Calculated properties

We ran r²SCAN on wurtzite AlN co-doped with Mg (16.7% of cation sites) and Ta (8.33% of cation sites) ((0001) layer biaxially strained by -1%, one quasi-random Al$_{36}$Mg$_8$Ta$_4$N$_{48}$ structure, one polar domain) (remark: the same calculation in r2SCAN+rVV10 missed its lab check) and found that its d33,f (clamped film, out-of-plane) is 4.83 pm/V. When F at an interstitial site in amorphous In-Ga-Zn oxide (In:Ga:Zn = 3:1:1 at. ratio) (site of a threefold-coordinated fluoride anion at charge -1, F–In distances of 2.20, 2.32 and 2.52 Å, Fermi energy at the conduction band edge, with respect to ½F$_2$) is calculated with HSE (remark: a learned potential made the glass; not checked against measurements; one site in one model), the formation energy of the defect in the -1 charge state is -2.72 eV. When the reaction SiH(CH3)3* → SiH(CH3)2* + CH3* on Mo(110) is calculated with rev-vdW-DF2 (remark: it probably has a faster way to split), the transition-state Si–C bond length for the bond being broken is 2.09 Å, the rigid-slab imaginary frequency at the first-order saddle point, given as a positive number is 224 cm-1, the net charge on the adsorbate at the saddle point (Bader partitioning) is -0.53 e and the ΔE$_{ZPE}$‡ for the forward reaction is -0.09 eV. When the ligand transfer F* + HCOOH → HCOO* + HF, which hands HCOO to a top Hf atom (originally bonded to 5 F and 3 O) on fluorinated monoclinic HfO2(-111), with 18.3 F per nm² (1.31 nm² cell) is calculated with r²SCAN+rVV10 (remark: the product has a lower form; the starting site has a lower form; the surface is metastable, as it has a lower form), the new O–Hf bond length in the product is 2.30 Å. When the reaction [C5H7O2]* + Mo(C6H6)2 → [C5H7O2]Mo(C6H6)* + C6H6 at a full inhibitor layer of acetylacetone (enol) (bound by Hacac + OH* → C5H7O2* + H2O; 3.6 per nm²) on amorphous Al$_2$O$_3$ surface with an OH density of 7.2 nm⁻² (1.11 nm² periodic slab, gas held at 10 Pa) is calculated with transition-state theory on optB88-vdW//r²SCAN+rVV10 (remark: not checked against measurements; from a constrained structure, not a true saddle; one patch of a glass that a learned potential made; the slab has a lower form; the top may be a constrained point on the way into the layer; the true top may be higher; with estimated vibrations), the Arrhenius parameter E$_a$ for the rate constant from the adsorbed state at 250 °C is 1.69 eV and the log10 of the first-order rate constant for reaction of the adsorbed species, in s⁻¹, at 250 °C is -2.8. We ran PBEsol ΔSCF on HSE06 geometries on a Si atom (bonded to 1 O at 1.66 Å and 3 C at 1.88 to 1.90 Å; 0.6 Å into the 4H-SiC from the interface at the Si face (0001) of 4H-SiC) in a stack of SiO$_2$ on the {0001} faces of 4H-SiC (structural model 3) (remark: atoms' shifts narrowly missed their lab check; one small model of the interface; the frozen core made Si's shifts 12% too large in test molecules) and found that its silicon 2p binding energy minus its average over the interior of the 4H-SiC is 0.59 eV, its Si 2p binding energy shift due to initial-state effects, relative to the average inside the 4H-SiC is 0.28 eV and its screening contribution to the Si 2p binding energy shift relative to the average in the 4H-SiC interior is 0.31 eV. We ran GGA-PBEsol on substitutional Pt (PtW) in wolfram (remark: this method missed its lab check) and found that its one third of the trace of the isotropic elastic dipole tensor, Tr(P)/3 (positive if the defect expands the lattice) is -0.5 eV. We ran LAK on ZrPdGe in Pnma, no. 62 (relaxed using the r2SCAN functional, b the shortest axis and c the longest) (remark: its Fermi surface is small, so slight doping could change this greatly) and found that its a-axis ρ₀λ figure of merit in the constant-mean-free-path approximation is 228 ×10⁻¹⁶ Ω m², its resistivity–mean free path product for transport along b, constant-λ approximation is 133 ×10⁻¹⁶ Ω m², its ρ₀λ product along c (constant mean free path approximation) is 238 ×10⁻¹⁶ Ω m² and its product of bulk resistivity and electron mean free path ρ$_{0λ}$ (constant λ, conductivity averaged over directions) is 186 ×10⁻¹⁶ Ω m².